DFT results

- MoIr3 in P63/mmc, In substituting for Ir, 1 in 18: PET-OMat-S (machine-learned potential) ΔE_sub 1.9 eV
- Al8C3N4 in R-3m, F substituting for N (site 2 of 2), 1 in 12: hybrid DFT (HSE06) ΔE_sub 0.3 eV
- In2Ga2BAs5 in I-4m2, tetragonal, Te_B, substituted fraction x = 1/5: GAM (remark: doubtful: it includes the strain energy of another functional's geometry) ΔE_sub -2.4 eV
- Si2CGe in Pmc21, Al substituting for Si (site 1 of 4), 1 in 16: optPBE-vdW (remark: doubtful: it includes the strain energy of another functional's geometry) ΔE_sub -0.9 eV
- chalcopyrite CdSiAs2, N_As, substituted fraction x = 1/16: optPBE-vdW (remark: doubtful: it includes the strain energy of another functional's geometry) ΔE_sub 0.1 eV
- chalcopyrite AgAlS2, Te_Al, substituted fraction x = 1/10: hybrid DFT (HSE06) ΔE_sub 5.2 eV
- alpha-PbO2-type SnO2, Y_Sn, substituted fraction x = 1/8: r2SCAN+D3(BJ) ΔE_sub -2.4 eV
- FeSi-type PtAl, Cr_Al, substituted fraction x = 1/16: PET-OMat-S (machine-learned potential) ΔE_sub 2.1 eV
- half-Heusler TiPtGe in F-43m, Mg substituting for Ge, 1 in 8: optB86b-vdW (remark: doubtful: it includes the strain energy of another functional's geometry) ΔE_sub 1.7 eV
- BaBi2Al2O7 in R32, rhombohedral, As_Bi, substituted fraction x = 1/8: DFT (PBEsol) ΔE_sub -0.7 eV
- Ti2Si3 in P63/mmc, hexagonal, Mn_Ti, substituted fraction x = 1/16: DFT (PBEsol) ΔE_sub 1.2 eV
- YZr4N4 in I4/m, tetragonal, O_N, substituted fraction x = 1/16: MACE-MPA-0 (machine-learned potential) ΔE_sub -1.5 eV
- Ba2SnTiO6 in Fm-3m, cubic, Ga_Ti, substituted fraction x = 1/4: PET-MAD-S 1.6 (machine-learned potential) ΔE_sub 6.0 eV
- Sc2S3 in Fddd, Nb substituting for Sc (site 1 of 2), 1 in 16: r2SCAN+D3(BJ) (remark: doubtful: it includes the strain energy of another functional's geometry) ΔE_sub 3.1 eV
- TiPtSe4, In_Ti in a sheet, substituted fraction x = 1/6: r2SCAN+SOC (remark: doubtful: it includes the strain energy of another functional's geometry) ΔE_sub 3.0 eV
- Fe2AgS3 in Cmce, orthorhombic, N_S (4-fold site), substituted fraction x = 1/12: hybrid DFT (HSE06) (remark: doubtful: the cells may be in different spin or electronic states, so their differences needn't come from the stated change) ΔE_sub 1.8 eV